DFT results

* fluorite cadmium fluoride [Fm-3m, cubic]: LDA bulk modulus 129 GPa [experimental value: bulk modulus = 105.4 GPa (fluorite, 295 K, adiabatic, ultrasonic pulse)]